SiTi₂ (space group I4/mcm) by vdW-DF-cx => near-Fermi-level density of states (DOS, window half-width ≈ 0.4 eV) 0.667 states/eV per atom
NiPt₂Y₃ (space group P2₁/m), Sr on the Y site (SrY) (next to 1 Ni and 6 Pt), sublattice concentration 1/12 by r²SCAN => near-Fermi-level density of states (DOS, window half-width ≈ 0.4 eV) 0.604 states/eV per atom
Cu₂LaO₄S₂Sb₂ (space group I4/mmm), neutral Cu monovacancy (VCu), simulation box of 44 atoms by r²SCAN+D3(BJ) => near-Fermi-level density of states (DOS, window half-width ≈ 0.4 eV) 0.363 states/eV per atom
C14 YOs2 (space group P63/mmc), Ca substituting for Y, 8.33% Ca by r²SCAN => near-Fermi-level density of states (DOS, window half-width ≈ 0.4 eV) 0.872 states/eV per atom
ordered Ta₁.₅Nb₀.₅Ru (space group Amm2) by r²SCAN (remark: doubtful: the average over energy may be far from the value at the Fermi level itself, and can even change the other way) => near-Fermi-level density of states (DOS, window half-width ≈ 0.4 eV) 0.790 states/eV per atom
InGaSb2 (space group C222), Hg substituting for In, 1 in 8 by HSE06 => near-Fermi-level density of states (DOS, window half-width ≈ 0.4 eV) 0.324 states/eV per atom
Ni₃PtSi₅ (space group P3m1), Pd on the Ni site (PdNi) (next to 1 Pt and 7 Si), sublattice concentration 1/12 by mBEEF => near-Fermi-level density of states (DOS, window half-width ≈ 0.4 eV) 0.290 states/eV per atom
Al₂As₂Ga₄N₃P (space group R3) by MS1 => near-Fermi-level density of states (DOS, window half-width ≈ 0.4 eV) 0.092 states/eV per atom
GeW₃ (space group Pm3̄n), neutral interstitial H (Hᵢ), simulation box of 32 atoms by PBEsol => near-Fermi-level density of states (DOS, window half-width ≈ 0.4 eV) 0.457 states/eV per atom
LaScGa2 (space group P4/mmm), Sr substituting for La, 1 in 8 by r²SCAN => near-Fermi-level density of states (DOS, window half-width ≈ 0.4 eV) 0.587 states/eV per atom
Cu₃Ta (space group P4/mmm), Ag on the Cu site (AgCu) (13-fold site), sublattice concentration 1/24 by r²SCAN+rVV10 => near-Fermi-level density of states (DOS, window half-width ≈ 0.4 eV) 0.564 states/eV per atom
AlGa₂Hf₂ (space group Fdd2), neutral Al-on-Hf antisite (AlHf), simulation box of 30 atoms by AM05 => near-Fermi-level density of states (DOS, window half-width ≈ 0.4 eV) 0.460 states/eV per atom